Calculated properties

ωB97X-D3(BJ) predicts that the reactant complex of the gas-phase protolysis Pt(CH3)(cod)F + HF → Pt(cod)F2 + CH4 (singlet; cod: 1,5-cyclooctadiene) has a Pt-C distance (bond that the reaction breaks) of 2.03 Å, a Pt-C Mayer bond order (bond that the reaction breaks) of 0.94, a H-F distance (bond that the reaction breaks) of 0.97 Å, a H-F Mayer bond order (bond that the reaction breaks) of 0.84, a Pt-F distance (bond that the reaction forms) of 3.72 Å and a Pt-F Mayer bond order (bond that the reaction forms) of 0.00.